Relaxed structures from a DFT study of Ni on Y's site in Y2O3 (Ia-3)

They can include metastable forms and reference structures, such as a clean host or a free molecule. Learned potentials proposed many of the starting structures, and made any amorphous part.

A periodic cell (NiO96Y63, charge -3), relaxed in HSE06:
160
Lattice="0 -10.6089 -10.6089 -10.6089 10.6089 0 10.6089 0 -10.6089" pbc="T T T"
O 6.793 -6.688 -20.17
O 9.518 -9.115 -19.813
O 1.381 -1.043 -19.685
Y 7.603 -5.304 -18.566
Y -2.305 0 -18.569
Y 5.297 -2.637 -18.221
Y -0.005 2.649 -18.233
O 9.223 -6.353 -17.407
O 3.918 -4.251 -17.408
O 1.386 1.057 -17.401
O 6.342 -6.793 -17.298
O 1.033 -3.804 -17.284
O -1.014 -1.472 -17.295
O 6.793 -3.921 -16.962
O 3.808 -1.372 -16.942
O -1.48 1.385 -16.946
Y 7.948 -7.612 -15.911
Y 0.005 -5.322 -15.893
Y 5.298 -5.307 -15.91
Y 2.648 -2.999 -15.919
Y -2.622 -2.313 -15.93
Y 0.003 0.009 -15.917
Y 2.652 2.304 -15.92
O 3.797 -6.633 -14.88
O -1.471 -3.913 -14.865
O 9.11 -3.932 -14.883
O 1.499 -1.374 -14.868
O -3.791 1.368 -14.876
O 3.942 -9.402 -14.583
O -4.153 -1.575 -14.558
O 4.262 -3.794 -14.537
O 6.327 -1.49 -14.537
O 1.055 1.493 -14.53
O -1.044 3.801 -14.534
O 6.683 -6.347 -14.442
O 1.386 -4.244 -14.425
O -1.352 -1.027 -14.421
O 3.922 1.041 -14.421
Y 5.296 -7.977 -13.587
Y 0 -2.646 -13.612
Y -2.301 -5.304 -13.254
Y 3.006 -5.301 -13.262
Ni -6.703 0 -13.261
Y -3.019 0 -13.261
Y 2.306 0 -13.261
Y 7.592 0 -13.261
Y -2.301 5.304 -13.268
Y 0.044 -8.015 -12.904
Y 5.303 -2.653 -12.912
Y -5.313 -2.632 -12.936
Y 0 2.645 -12.91
O 1.387 -6.299 -12.11
O -3.926 -4.262 -12.081
O 6.669 -4.267 -12.111
O 3.922 -1.041 -12.102
O -1.352 1.027 -12.101
O 1.386 4.244 -12.097
O 4.268 -6.768 -11.992
O -1.044 -3.801 -11.988
O 1.055 -1.493 -11.992
O 6.327 1.49 -11.986
O -4.154 1.575 -11.964
O 4.262 3.794 -11.985
O -1.098 6.737 -12.006
O -6.667 -1.207 -11.939
O 6.785 -1.388 -11.655
O 1.499 1.374 -11.655
O -1.471 3.912 -11.657
O -1.499 -6.677 -11.639
O 3.821 -3.912 -11.647
O -3.791 -1.368 -11.646
O 1.269 -9.052 -11.389
Y -5.328 0.036 -10.661
Y 2.635 -7.619 -10.621
Y 0.002 -5.311 -10.615
Y -2.661 -2.997 -10.611
Y -8.005 -2.308 -10.626
Y 2.652 -2.304 -10.602
Y 0.003 -0.009 -10.606
Y 5.304 -0.001 -10.606
Y -2.622 2.313 -10.592
Y 7.969 2.298 -10.61
Y 2.648 2.999 -10.603
Y -5.305 5.301 -10.608
Y 0.005 5.322 -10.629
Y -2.639 7.603 -10.62
O 1.492 -3.917 -9.571
O -1.48 -1.385 -9.577
O 3.808 1.372 -9.581
O -3.801 3.934 -9.56
O -6.778 1.404 -9.543
O 1.479 6.658 -9.534
O -1.534 9.211 -9.527
O 1.039 -6.756 -9.205
O -4.267 -3.816 -9.224
O -6.337 -1.459 -9.188
O 4.268 -1.5 -9.237
O -1.014 1.472 -9.227
O 1.034 3.804 -9.238
O -4.251 6.793 -9.234
O -1.386 -4.256 -9.115
O 1.386 -1.057 -9.122
O 6.671 1.036 -9.123
O -3.913 1.062 -9.112
O -6.669 4.273 -9.107
O 3.918 4.251 -9.114
O -1.379 6.338 -9.127
Y -0.005 -2.649 -8.289
Y 5.297 2.637 -8.302
Y -5.294 2.653 -8.307
Y 0 7.966 -8.316
Y 2.304 -5.304 -7.957
Y -7.599 0.004 -7.975
Y -2.305 0 -7.953
Y -2.994 5.304 -7.957
Y 2.294 5.304 -7.957
Y 3.01 -0.003 -7.939
Y 0 2.643 -7.598
Y -5.294 7.956 -7.606
O -3.938 -1.036 -6.79
O 1.381 1.043 -6.837
O -1.379 4.271 -6.786
O -6.669 6.336 -6.807
O -3.913 9.547 -6.801
O 1.039 -3.853 -6.708
O -1.091 -1.493 -6.71
O -6.341 1.5 -6.677
O 4.272 1.459 -6.725
O -4.251 3.816 -6.68
O 3.832 -1.404 -6.37
O -1.534 1.398 -6.386
O 1.48 3.951 -6.38
O -3.801 6.674 -6.354
O -9.117 3.917 -6.342
Y 0.002 -5.298 -5.299
Y -2.64 -2.298 -5.303
Y -5.305 0.001 -5.307
Y 2.604 2.308 -5.288
Y -2.639 3.006 -5.293
Y -5.306 5.308 -5.306
Y -7.974 7.62 -5.292
Y -5.328 10.573 -5.253
Y 0.025 0.027 -5.243
O 1.269 -1.557 -4.524
O -3.824 1.388 -4.259
O -6.788 3.912 -4.266
O 0.849 1.729 -4.114
O -1.098 3.872 -3.908
O -6.341 6.768 -3.921
O -1.428 -1.03 -3.804
O -3.94 4.267 -3.802
O -9.222 6.299 -3.804
Y 0.044 -2.594 -3.009
Y -5.306 2.653 -3.002
Y -7.603 5.301 -2.652
O -1.428 1.03 -1.5
O -9.759 8.88 -1.191
O -6.812 6.633 -1.033
Y 0.025 -0.027 -0.061
Y -5.311 5.307 -0.004

A periodic cell (NiO96Y63, charge -2, net moment 1 μB), relaxed in HSE06:
160
Lattice="0 -10.6089 -10.6089 -10.6089 10.6089 0 10.6089 0 -10.6089" pbc="T T T"
O 6.785 -6.683 -20.168
O 9.52 -9.112 -19.811
O 1.387 -1.038 -19.701
Y 7.604 -5.303 -18.564
Y -2.307 -0.001 -18.57
Y 5.299 -2.643 -18.22
Y -0.009 2.656 -18.226
O 9.223 -6.345 -17.398
O 3.923 -4.257 -17.405
O 1.383 1.056 -17.404
O 6.345 -6.796 -17.294
O 1.04 -3.812 -17.29
O -1.028 -1.484 -17.291
O 6.789 -3.923 -16.956
O 3.811 -1.376 -16.957
O -1.485 1.383 -16.942
Y 7.948 -7.614 -15.907
Y 0.011 -5.328 -15.894
Y 5.298 -5.315 -15.91
Y 2.649 -3.003 -15.919
Y -2.64 -2.305 -15.922
Y 0.003 0.004 -15.921
Y 2.649 2.304 -15.918
O 3.806 -6.688 -14.865
O -1.477 -3.91 -14.868
O 9.114 -3.928 -14.875
O 1.497 -1.378 -14.871
O -3.812 1.368 -14.87
O 4.262 -3.814 -14.537
O -4.218 -1.509 -14.536
O 6.337 -1.493 -14.538
O 1.047 1.491 -14.53
O -1.044 3.811 -14.531
O 3.943 -9.578 -14.445
O 6.674 -6.36 -14.428
O 1.39 -4.251 -14.425
O -1.364 -1.036 -14.425
O 3.921 1.039 -14.424
Y 5.27 -7.993 -13.609
Y 0.001 -2.653 -13.614
Y -2.305 -5.302 -13.253
Y 3.005 -5.309 -13.255
Y -2.997 -0.004 -13.266
Y 2.302 0 -13.263
Y 7.598 0 -13.259
Y -2.307 5.303 -13.264
Y 0.038 -7.999 -12.889
Y 5.303 -2.656 -12.913
Y -5.334 -2.627 -12.935
Y -0.001 2.653 -12.91
O 1.386 -6.29 -12.095
O -3.933 -4.254 -12.086
O 6.672 -4.265 -12.107
O -6.654 -1.049 -12.094
O 3.92 -1.044 -12.106
O -1.374 1.038 -12.1
O 1.383 4.253 -12.103
O 4.264 -6.79 -11.987
O -1.048 -3.797 -11.986
O 1.046 -1.488 -11.993
O -4.247 1.494 -11.995
O 6.329 1.488 -11.988
O 4.26 3.812 -11.988
O -1.082 6.755 -12.005
O -3.806 -1.372 -11.655
O 6.786 -1.387 -11.655
O 1.492 1.38 -11.654
O -1.485 3.912 -11.654
O -1.501 -6.671 -11.632
O 3.817 -3.919 -11.65
O 1.285 -9.049 -11.395
Y -7.983 -2.271 -10.658
Y 2.622 -7.601 -10.598
Y -5.31 -5.294 -10.612
Y -0.004 -5.301 -10.605
Y -2.663 -2.992 -10.611
Y 2.65 -2.304 -10.608
Y -5.337 0.011 -10.64
Y 0.001 -0.002 -10.604
Y 5.303 -0.001 -10.609
Y -2.65 2.295 -10.608
Y 7.963 2.302 -10.607
Y 2.65 3.004 -10.606
Y -5.307 5.297 -10.608
Y 0.008 5.32 -10.621
Y -2.643 7.605 -10.613
O 1.49 -3.908 -9.556
O -1.485 -1.376 -9.565
O -6.781 1.4 -9.551
O 3.808 1.379 -9.574
O -3.807 3.921 -9.569
O 1.497 6.679 -9.558
O -1.523 9.214 -9.534
O 1.033 -6.743 -9.192
O -4.267 -3.812 -9.224
O -6.34 -1.469 -9.225
O 4.266 -1.501 -9.244
O -1.033 1.489 -9.23
O 1.04 3.81 -9.234
O -4.249 6.784 -9.233
O -1.387 -4.246 -9.107
O 1.383 -1.043 -9.128
O -3.917 1.048 -9.121
O 6.667 1.039 -9.119
O -6.672 4.281 -9.092
O 3.92 4.257 -9.119
O -1.373 6.339 -9.127
Y -0.001 -2.64 -8.288
Y 5.295 2.643 -8.298
Y -5.298 2.651 -8.307
Y 0.009 7.967 -8.32
Y -7.607 0.006 -7.973
Y 3.006 -0.001 -7.952
Y -2.987 5.297 -7.959
Y 2.298 5.305 -7.957
Y 2.303 -5.289 -7.942
Y -2.298 0.006 -7.945
Y 0.015 2.642 -7.591
Y -5.294 7.951 -7.616
O -3.929 -1.041 -6.793
O 1.387 1.023 -6.81
O -1.368 4.262 -6.788
O -6.67 6.348 -6.789
O -3.919 9.545 -6.797
O 1.05 -3.806 -6.673
O -1.055 -1.484 -6.681
O -6.344 1.497 -6.679
O 4.267 1.465 -6.695
O -4.241 3.806 -6.685
O 3.823 -1.401 -6.395
O -1.506 1.389 -6.362
O 1.503 3.928 -6.362
O -3.8 6.674 -6.353
O -9.12 3.929 -6.334
Y 0.004 -5.289 -5.295
Y -2.64 -2.3 -5.302
Y -5.305 0.001 -5.308
Y -2.633 3.004 -5.288
Y -5.298 5.293 -5.311
Y -7.929 7.632 -5.27
Y -5.344 10.575 -5.274
Y 0.027 0.044 -5.229
Y 2.622 2.265 -5.246
O 1.477 -1.386 -4.307
O -3.82 1.382 -4.26
O -6.794 3.91 -4.264
O 0.86 1.717 -4.084
O -1.092 3.872 -3.904
O -6.321 6.746 -3.927
O -1.397 -1.044 -3.804
O -3.937 4.259 -3.804
O -9.218 6.349 -3.803
Ni -7.705 10.013 -3.137
Y 0.03 -2.609 -2.978
Y -5.306 2.651 -3.002
Y -7.602 5.304 -2.656
O -1.426 1.036 -1.498
O -9.709 8.935 -1.236
O -6.806 6.68 -1.052
Y 0.026 -0.008 -0.054

A periodic cell (NiO96Y63, charge -1, net moment 2 μB), relaxed in HSE06:
160
Lattice="0 -10.6089 -10.6089 -10.6089 10.6089 0 10.6089 0 -10.6089" pbc="T T T"
O 6.801 -6.694 -20.175
O 9.607 -9.145 -19.848
O 1.37 -1.002 -19.754
Y 7.608 -5.312 -18.572
Y -2.248 -0.01 -18.624
Y 5.295 -2.647 -18.224
Y 0.006 2.627 -18.244
O 9.232 -6.353 -17.411
O 3.921 -4.26 -17.407
O 1.388 1.05 -17.385
O 6.349 -6.798 -17.297
O 1.043 -3.807 -17.303
O -1.031 -1.487 -17.302
O 6.788 -3.927 -16.964
O 3.807 -1.377 -16.962
O -1.48 1.38 -16.963
Y 7.962 -7.615 -15.923
Y 5.302 -5.307 -15.916
Y 2.646 -3.001 -15.921
Y -2.648 -2.294 -15.927
Y 0 0.004 -15.919
Y 2.655 2.307 -15.913
O 3.811 -6.688 -14.868
O -1.491 -3.924 -14.869
O 9.11 -3.929 -14.873
O 1.489 -1.381 -14.866
O -3.814 1.378 -14.869
O 4.254 -3.821 -14.536
O -4.26 -1.49 -14.533
O 6.345 -1.498 -14.538
O 1.046 1.49 -14.526
O -1.043 3.81 -14.535
O 3.914 -9.566 -14.416
O 6.682 -6.355 -14.43
O 1.378 -4.26 -14.423
O -1.381 -1.042 -14.426
O 3.926 1.043 -14.419
Y 5.297 -7.963 -13.609
Y -0.003 -2.653 -13.614
Y -2.294 -5.318 -13.257
Y 2.994 -5.314 -13.256
Y -3.005 -0.003 -13.262
Y 2.302 0 -13.262
Y -2.307 5.304 -13.264
Y 7.635 -0.006 -13.236
Y -0.01 -8.015 -12.857
Y 5.303 -2.656 -12.916
Y -5.318 -2.648 -12.903
Y 0 2.653 -12.911
O 1.38 -6.354 -12.089
O -3.924 -4.26 -12.1
O 6.68 -4.264 -12.108
O -6.693 -1.031 -12.096
O 3.917 -1.046 -12.099
O -1.38 1.04 -12.099
O 1.381 4.257 -12.098
O 4.255 -6.802 -11.986
O -1.042 -3.817 -11.99
O 1.04 -1.49 -11.989
O -4.257 1.489 -11.99
O 6.354 1.48 -11.989
O 4.26 3.814 -11.987
O -1.05 6.776 -11.997
O 3.81 -3.926 -11.652
O -3.817 -1.381 -11.651
O 6.776 -1.388 -11.659
O -1.49 3.917 -11.655
O 1.464 -9.239 -11.611
O -1.487 -6.693 -11.64
O 1.49 1.38 -11.649
Y 2.627 -7.635 -10.603
Y 0.004 -5.31 -10.608
Y 5.304 -5.304 -10.609
Y -2.654 -3.005 -10.612
Y 2.653 -2.302 -10.609
Y -8.015 -2.248 -10.619
Y -5.31 0 -10.605
Y 0 0 -10.609
Y 5.31 0 -10.613
Y 8.015 2.248 -10.599
Y -2.653 2.302 -10.609
Y 2.654 3.005 -10.606
Y -0.004 5.31 -10.609
Y -2.627 7.635 -10.615
O 1.49 -3.917 -9.563
O -1.49 -1.38 -9.569
O -6.776 1.388 -9.559
O 3.817 1.381 -9.567
O -3.81 3.926 -9.565
O 1.487 6.693 -9.578
O -1.463 9.239 -9.607
O 1.05 -6.776 -9.221
O -4.26 -3.814 -9.231
O -6.354 -1.48 -9.229
O 4.257 -1.489 -9.228
O -1.04 1.49 -9.229
O 1.042 3.817 -9.228
O -4.255 6.802 -9.232
O -1.381 -4.257 -9.12
O 1.38 -1.04 -9.119
O -3.917 1.046 -9.119
O 6.693 1.031 -9.122
O -6.68 4.264 -9.11
O 3.924 4.26 -9.118
O -1.38 6.354 -9.129
Y 0.01 8.015 -8.361
Y 0 -2.653 -8.307
Y 5.318 2.648 -8.315
Y -5.303 2.656 -8.302
Y 2.307 -5.304 -7.953
Y -7.635 0.006 -7.982
Y -2.302 0 -7.956
Y 3.005 0.003 -7.955
Y -2.994 5.314 -7.962
Y 2.294 5.318 -7.961
Y 0.003 2.653 -7.604
Y -5.297 7.963 -7.608
O -3.926 -1.043 -6.799
O 1.381 1.042 -6.792
O -1.378 4.26 -6.795
O -6.682 6.355 -6.788
O -3.915 9.566 -6.801
O 1.043 -3.81 -6.683
O -1.046 -1.49 -6.692
O -6.345 1.499 -6.68
O 4.26 1.491 -6.685
O -4.254 3.821 -6.682
O -1.489 1.381 -6.352
O 3.814 -1.378 -6.349
O -9.11 3.929 -6.345
O 1.491 3.924 -6.349
O -3.811 6.688 -6.349
Y 0 -5.304 -5.304
Y -2.656 -2.307 -5.305
Y -5.305 0 -5.304
Y -0.001 -0.004 -5.299
Y 5.304 0 -5.304
Y 2.648 2.294 -5.291
Y -2.646 3.001 -5.297
Y -5.302 5.307 -5.302
Y 0 5.304 -5.304
Y -7.962 7.615 -5.295
O 1.48 -1.38 -4.255
O -3.807 1.377 -4.256
O -6.788 3.927 -4.254
O 1.031 1.487 -3.916
O -1.043 3.807 -3.915
O -6.349 6.798 -3.921
O -1.388 -1.05 -3.833
O -3.921 4.26 -3.811
O -9.232 6.354 -3.807
Y -0.006 -2.627 -2.974
Y -5.295 2.647 -2.994
Y 2.248 0.01 -2.594
Y -7.609 5.312 -2.646
O -1.37 1.002 -1.464
O -9.607 9.145 -1.37
O -6.801 6.694 -1.043
Ni -0.001 -0.001 0
Y -5.305 5.305 0

A periodic cell (NiO96Y63, charge +1), relaxed in HSE06:
160
Lattice="0 -10.6089 -10.6089 -10.6089 10.6089 0 10.6089 0 -10.6089" pbc="T T T"
O 6.822 -6.707 -20.175
O 9.793 -9.319 -19.964
O 1.254 -0.816 -19.928
Y 7.612 -5.305 -18.57
Y -2.233 -0.03 -18.616
Y 5.284 -2.648 -18.226
Y 0.048 2.63 -18.24
O 9.243 -6.366 -17.426
O 3.922 -4.253 -17.399
O -1.037 -1.494 -17.354
O 1.389 1.039 -17.385
O 6.356 -6.79 -17.295
O 1.043 -3.787 -17.316
O 6.787 -3.919 -16.965
O 3.792 -1.366 -16.975
O -1.488 1.376 -17.046
Y 7.961 -7.617 -15.934
Y 5.305 -5.304 -15.913
Y 2.648 -2.997 -15.914
Y -2.655 -2.305 -15.931
Y 0.002 -0.003 -15.915
Y 2.66 2.304 -15.9
O 3.819 -6.687 -14.862
O -1.497 -3.932 -14.872
O 9.121 -3.91 -14.861
O 1.478 -1.38 -14.872
O -3.808 1.375 -14.875
O 4.253 -3.822 -14.528
O -4.263 -1.497 -14.541
O 6.357 -1.488 -14.519
O 1.038 1.484 -14.534
O -1.044 3.809 -14.542
O 3.902 -9.566 -14.396
O 6.69 -6.356 -14.43
O 1.375 -4.266 -14.417
O -1.385 -1.045 -14.448
O 3.933 1.044 -14.418
Y 5.304 -7.961 -13.606
Y -0.006 -2.657 -13.613
Y -2.305 -5.322 -13.264
Y 2.992 -5.325 -13.257
Y -3.004 -0.006 -13.266
Y 2.301 -0.001 -13.259
Y -2.304 5.291 -13.269
Y 7.63 -0.048 -13.239
Y -5.322 -2.655 -12.914
Y 5.29 -2.66 -12.913
Y 0.001 2.65 -12.909
Y -0.029 -8.007 -12.842
O 1.376 -6.437 -12.097
O -3.932 -4.263 -12.106
O 6.699 -4.252 -12.097
O -6.745 -1.037 -12.103
O 3.925 -1.038 -12.093
O -1.383 1.041 -12.102
O 1.38 4.263 -12.087
O 4.243 -6.817 -11.975
O -1.045 -3.839 -11.994
O 1.041 -1.493 -11.992
O -4.263 1.478 -11.989
O 6.437 1.488 -11.985
O 4.266 3.808 -11.984
O -1.039 6.776 -11.998
O 3.809 -3.933 -11.653
O -3.839 -1.385 -11.654
O 1.493 1.383 -11.65
O -1.494 -6.745 -11.646
O 6.777 -1.389 -11.648
O -1.484 3.925 -11.646
O 1.29 -9.354 -11.426
Y -2.63 7.631 -10.657
Y 2.63 -7.631 -10.561
Y -0.003 -5.306 -10.607
Y 5.304 -5.304 -10.609
Y -2.657 -3.004 -10.615
Y 2.65 -2.3 -10.608
Y -8.007 -2.233 -10.638
Y -5.306 0.002 -10.612
Y 0 0 -10.609
Y 5.306 -0.002 -10.606
Y 8.007 2.233 -10.58
Y -2.65 2.3 -10.61
Y 2.657 3.004 -10.603
Y 0.003 5.306 -10.611
O -1.29 9.354 -9.792
O 1.484 -3.925 -9.572
O -1.493 -1.383 -9.568
O -6.777 1.389 -9.57
O 3.839 1.385 -9.564
O -3.809 3.933 -9.564
O 1.494 6.745 -9.572
O 1.039 -6.776 -9.22
O -4.266 -3.808 -9.234
O -6.437 -1.488 -9.233
O 4.263 -1.478 -9.229
O -1.041 1.493 -9.226
O 1.045 3.839 -9.224
O -4.243 6.817 -9.243
O -1.38 -4.263 -9.131
O 1.383 -1.041 -9.116
O -3.925 1.038 -9.125
O 6.745 1.037 -9.115
O -6.699 4.252 -9.121
O 3.932 4.263 -9.112
O -1.376 6.437 -9.121
Y 0.029 8.007 -8.376
Y -0.001 -2.65 -8.308
Y -5.29 2.66 -8.305
Y 5.322 2.655 -8.304
Y -7.631 0.048 -7.979
Y -2.301 0.001 -7.959
Y 3.004 0.006 -7.952
Y -2.992 5.325 -7.961
Y 2.305 5.322 -7.954
Y 2.304 -5.291 -7.949
Y 0.006 2.657 -7.605
Y -5.304 7.961 -7.612
O -3.933 -1.044 -6.8
O 1.385 1.045 -6.77
O -1.375 4.266 -6.801
O -6.69 6.356 -6.787
O -3.902 9.566 -6.822
O 1.044 -3.809 -6.676
O -1.038 -1.484 -6.684
O -6.357 1.488 -6.699
O 4.263 1.497 -6.677
O -4.253 3.822 -6.69
O -9.121 3.91 -6.357
O -3.819 6.687 -6.356
O 3.808 -1.375 -6.343
O -1.478 1.38 -6.346
O 1.497 3.932 -6.346
Y 0 -5.304 -5.304
Y -2.66 -2.304 -5.318
Y -5.304 0 -5.304
Y -0.002 0.003 -5.303
Y 5.304 0 -5.304
Y 2.655 2.305 -5.287
Y -2.648 2.997 -5.304
Y -5.305 5.304 -5.305
Y 0 5.304 -5.304
Y -7.961 7.617 -5.284
O -6.787 3.919 -4.253
O 1.488 -1.376 -4.172
O -3.792 1.366 -4.243
O 1.037 1.494 -3.864
O -1.043 3.787 -3.902
O -6.356 6.79 -3.922
O -1.389 -1.039 -3.832
O -3.922 4.253 -3.819
O -9.243 6.366 -3.792
Y -0.048 -2.63 -2.978
Y -5.284 2.648 -2.992
Y 2.233 0.029 -2.602
Y -7.612 5.305 -2.648
O -1.255 0.816 -1.29
O -9.793 9.319 -1.254
O -6.822 6.707 -1.043
Ni 0 0 0
Y -5.305 5.304 0

A periodic cell (NiO96Y63, charge +2, net moment 5 μB), relaxed in HSE06:
160
Lattice="0 -10.6089 -10.6089 -10.6089 10.6089 0 10.6089 0 -10.6089" pbc="T T T"
Y 10.589 -10.588 -21.179
O 6.796 -6.688 -20.171
O 9.591 -9.123 -19.843
O 1.393 -1.032 -19.741
Y 7.611 -5.304 -18.566
Y -2.312 0.001 -18.55
Y 5.314 -2.655 -18.216
Y 0.006 2.653 -18.207
O 9.23 -6.349 -17.4
O 3.93 -4.26 -17.401
O 1.378 1.042 -17.397
O 6.35 -6.792 -17.289
O 1.046 -3.82 -17.289
O -1.058 -1.494 -17.298
O 6.796 -3.921 -16.96
O 3.819 -1.383 -16.964
O -1.502 1.378 -16.957
Y 7.946 -7.615 -15.911
Y 0.01 -5.306 -15.914
Y 5.314 -5.297 -15.912
Y 2.655 -3 -15.91
Y -2.652 -2.316 -15.91
Y -0.003 -0.003 -15.904
Y 5.303 0.003 -15.91
Y 2.651 2.305 -15.906
O 3.831 -6.702 -14.873
O -1.489 -3.943 -14.872
O 9.114 -3.924 -14.876
O 1.484 -1.385 -14.869
O -3.883 1.374 -14.864
O 4.259 -3.825 -14.528
O -4.276 -1.497 -14.532
O 6.357 -1.488 -14.531
O 1.04 1.489 -14.533
O -1.047 3.821 -14.537
O 3.76 -9.607 -14.353
O 6.681 -6.36 -14.404
O 1.38 -4.273 -14.414
O -1.396 -1.051 -14.42
O 3.924 1.046 -14.425
Y 5.291 -7.948 -13.595
Y -0.001 -2.654 -13.606
Y -2.31 -5.296 -13.257
Y 3 -5.304 -13.263
Y -3.015 0 -13.261
Y 2.302 0 -13.261
Y 7.611 0 -13.261
Y -2.31 5.296 -13.266
Y -0.041 -7.933 -12.86
Y -5.317 -2.661 -12.928
Y 5.304 -2.65 -12.913
Y -0.001 2.654 -12.916
O -6.849 -1.001 -12.169
O 1.388 -6.411 -12.078
O 6.701 -4.251 -12.093
O -3.928 -4.249 -12.119
O 3.924 -1.046 -12.097
O -1.396 1.052 -12.103
O 1.38 4.273 -12.108
O 1.617 -9.487 -12.028
O 4.268 -6.785 -11.986
O -1.047 -3.821 -11.985
O 1.04 -1.489 -11.99
O -4.276 1.497 -11.99
O 6.357 1.488 -11.991
O 4.259 3.825 -11.995
O -1.015 6.835 -12.001
O 3.813 -3.928 -11.657
O -3.883 -1.374 -11.659
O 6.8 -1.375 -11.654
O 1.484 1.385 -11.653
O -1.489 3.943 -11.65
O -1.495 -6.685 -11.646
Y 2.701 -7.608 -10.622
Y 0 -5.302 -10.596
Y 5.318 -5.29 -10.61
Y -2.663 -2.994 -10.611
Y 2.651 -2.305 -10.617
Y -5.319 0.039 -10.612
Y -0.004 0.003 -10.618
Y 5.303 -0.003 -10.613
Y -2.652 2.316 -10.613
Y 7.939 2.301 -10.598
Y 2.655 3 -10.613
Y 0.01 5.306 -10.609
Y -2.651 7.621 -10.609
Y -7.901 -2.34 -10.537
O 1.489 -3.933 -9.56
O -1.502 -1.378 -9.566
O -6.827 1.379 -9.574
O 3.819 1.383 -9.558
O -3.818 3.928 -9.559
O 1.506 6.693 -9.553
O -1.461 9.251 -9.582
O 1.061 -6.832 -9.248
O -4.258 -3.817 -9.233
O -6.327 -1.483 -9.246
O 4.259 -1.493 -9.226
O -1.059 1.494 -9.225
O 1.046 3.82 -9.233
O -4.253 6.802 -9.226
O -1.379 -4.26 -9.123
O 1.378 -1.042 -9.125
O -3.946 1.042 -9.133
O 6.693 1.043 -9.118
O -6.697 4.251 -9.144
O 3.93 4.26 -9.121
O -1.372 6.364 -9.124
Y 0.006 -2.653 -8.316
Y -5.303 2.66 -8.299
Y 5.314 2.655 -8.307
Y 0.004 7.958 -8.295
Y 2.306 -5.304 -7.957
Y -2.312 -0.001 -7.973
Y 3 -0.007 -7.977
Y -2.987 5.304 -7.957
Y 2.316 5.304 -7.957
Y -7.609 0.007 -7.936
Y 0.004 2.651 -7.618
Y -5.303 7.949 -7.615
O -3.915 -1.044 -6.796
O 1.393 1.032 -6.782
O -1.372 4.245 -6.789
O -6.697 6.358 -6.77
O -3.946 9.567 -6.781
O 1.061 -3.777 -6.665
O -1.018 -1.486 -6.679
O -6.35 1.492 -6.688
O 4.282 1.483 -6.668
O -4.253 3.807 -6.687
O -9.12 3.933 -6.354
O 1.506 3.916 -6.36
O -3.818 6.681 -6.355
O 3.781 -1.379 -6.339
O -1.461 1.358 -6.331
Y 2.708 2.34 -5.376
Y 0 -5.307 -5.317
Y -2.67 -2.301 -5.315
Y -0.02 -0.021 -5.344
Y -2.651 2.988 -5.304
Y -5.291 5.29 -5.303
Y -7.908 7.608 -5.292
Y -5.319 10.57 -5.301
O -3.809 1.375 -4.26
O -6.796 3.928 -4.256
O 0.871 1.749 -4.084
O 1.617 -1.122 -3.886
O -1.015 3.774 -3.912
O -6.341 6.785 -3.928
O -1.366 -1.041 -3.846
O -3.908 4.251 -3.82
O -9.221 6.411 -3.835
Y -0.041 -2.676 -3.053
Y -5.305 2.65 -3
Ni 2.587 0 -2.652
Y -7.609 5.304 -2.651
O -1.366 1.041 -1.458
O -9.738 8.86 -1.221
O -6.778 6.702 -1.04
Y -5.295 5.297 -0.001
